[r2SCAN+D3(BJ)-ATM] KSnS3 (space group P-1): calculated E_g (direct) = 1.887 eV
[PBEsol] CaMg6Sc (space group P-6m2), on the lattice of CaMg6Y: e-ph resistivity at 300 K (I ∥ ab) = 20.45 μΩ cm, phonon-limited resistivity along the c axis at 300 K = 23.49 μΩ cm, λ_e-ph = 0.281, mean free path of electrons at 300 K = 7.449 nm
[AM05] RbKScF₅ (space group Pmmm) (remark: doubtful: it includes the strain energy of another functional's geometry): formation enthalpy = -3.32 eV atom⁻¹
[MACE-MPA-0 (machine-learned potential)] SrAgGa₃ (space group I4mm): bulk elastic modulus = 45 GPa
[PET-MAD-S 1.6 (machine-learned potential)] BeS (space group P4₂/mnm), +4.5% biaxial strain in the (001) plane, other dimensions held: E(ε) − E(0) = 35.37 meV/atom, mean biaxial stress (tension positive) = 7.727 GPa
[HSE06] InGa₄P₃As₂ (space group R3m): volume = 22.4 Å³/atom
[PBEsol+DMFT] MnRh (space group Pm3̄m), +2.4% biaxial strain in the (110) plane: maximum PM-phase persistent d-shell moment = 3.852 μB, largest instantaneous d-shell magnetic moment = 3.973 μB
[HSE06] Hf₃Nb₅Ru₄ (space group I4/mmm), +1% uniaxial strain along [001]: DOS within ~0.4 eV of E_F = 0.438 states/eV per atom
[PBEsol] PbFCl-type SrFI: low-frequency dielectric constant = 7.8
[PBEsol] CsVOBr4 (space group C2) (remark: doubtful): low-frequency dielectric constant = 8.7
[PBEsol] SiCO₂Cl (space group C2/m): low-frequency dielectric constant = 3.8
[PBEsol+DMFT] NbCoNiAl (space group F4̄3m), -1% uniaxial strain along [111]: calculated E_gap = 0.00 eV
[PBEsol] VTaAl6 (space group P4/mmm) (remark: without LO-TO splitting): highest optical phonon frequency at Γ = 375 cm^-1
[LDA] Al5As3Se3 (space group Pmm2): average electron effective mass = 0.29 m_e
[LDA] TiZrSn₂P₂ (space group P4mm): DOS within ~0.2 eV of E_F = 0.512 states/eV per atom
[HSE06] BaPdZnSi (space group R3m): calculated E_gap = 0.00 eV
[LDA] CuRh₂Pt (space group I4/mmm): Fermi velocity averaged over the Fermi surface = 2.759 10⁵ m/s
[HSE06] Sc₂HfN (space group Immm), +2.4% biaxial strain in the (001) plane, other dimensions held: calculated E_gap = 0.00 eV
[PET-OMat-S (machine-learned potential)] GaAl₄N₂As₃ (space group I4̄m2): Voigt–Reuss–Hill shear modulus = 52.40 GPa, aggregate Young's modulus Y (VRH) = 132.6 GPa, elastic modulus C11 = 171.4 GPa, elastic modulus C12 = 46.31 GPa, elastic modulus C13 = 75.07 GPa, elastic modulus C33 = 117.5 GPa
[GFN1-xTB (tight binding)] BeCu₂Cl₄ (space group I4̄2m), at 4 GPa: wavenumber of the lowest-lying optical phonon at the Brillouin zone centre (negative if imaginary) = 59.21 cm^-1
[LDA] Rh₄Sn₃Pb₅ (space group P4̄3m): calculated E_gap = 0.00 eV
[PBEsol] Cu₂SiS₂Se (space group Imm2): bulk elastic modulus = 87 GPa
[PBEsol] GaAlBN₃ (space group Imm2): average electron effective mass = 0.42 m_e
[HISS] VCo₃Al₂ (space group P4/mmm): magnetic moment = 0.59 μB/atom